1. hexagonal tungsten(VI) sulfide (WS3) (space group No. 191): rev-vdW-DF2 (remark: doubtful: it includes the strain energy of another functional's geometry) energy relative to the P4/nmm phase 22.07 meV atom⁻¹
2. rhombohedral lanthanum oxide fluoride (space group No. 166): PBEsol energy relative to the P4/nmm phase 2.14 meV atom⁻¹
3. rock salt silver monoiodide: r2SCAN (remark: doubtful: it includes the strain energy of another functional's geometry) energy relative to the P4/nmm phase 16.40 meV atom⁻¹
4. orthorhombic tin(II) oxide (SnO) (space group No. 31): optB86b-vdW energy relative to the P4/nmm phase 90.14 meV atom⁻¹
5. LaTe2 (space group Pa-3): LDA (remark: doubtful: it includes the strain energy of another functional's geometry) energy relative to the P4/nmm phase 432.2 meV atom⁻¹